Simulation summary

With DD-r2SCAN, we obtain for the Te_O defect in monoclinic HfO2 (at the O site with 4 Hf neighbors (average distance 2.20 Å), spin moment 1 μB in the +5 charge state and 0 μB in the +4 charge state, with the +5 charge state in a metastable structure) (remark: it has rearranged away from the named sites; one charge is never the lowest (negative U); an unsure charge correction; such values missed their lab check) a classical (Franck-Condon) emission energy for radiative electron capture at charge +5 of 4.28 eV and an optical ionization energy (vertical) for electron detrapping from charge +4 of 6.41 eV.